First-principles data

| formula | symmetry | case | functional | result |
|---|---|---|---|---|
| hexagonal PbCuY | P6_3mc | - | r²SCAN | net moment 0.00 μB per atom |
| monoclinic Sn3Ni3Li4Sb2O16 | Cm | - | LDA+U | twist of the spin spiral, by the generalised Bloch theorem 434 ° per nm |
| hexagonal ZnEuGe | P6_3/mmc | (11-24) surface | r²SCAN | surface energy 1.01 J/m² |
| tetragonal InCu2Sc2 | P4/mbm | - | r2SCAN+rVV10 | volume 17.7 Å³ per atom |